Simulation summary

Compound; Case; Theory; Remark; Initial-state O 1s binding-energy shift (relative to its element's mean in the defect-free film) [eV]; Initial-state O 1s binding-energy shift (relative to the same atom without the defect) [eV]
amorphous InGaZnO4; "O atom (bonded to 1 In, 2 Ga and 1 Zn; 3.88 Å from the defect) at interstitial H (charge +1; as a hydroxyl; nearest metals Ga at 2.5 Å, In at 2.7 Å, In at 2.8 Å, Ga at 3.1 Å and In at 3.1 Å)"; DFT-r2SCAN; "not checked against measurements; a learned potential made the glass; without the cell's charged background, about 0.2 eV higher per unit of positive charge; with the core hole its sign may differ"; 0.02; 0.09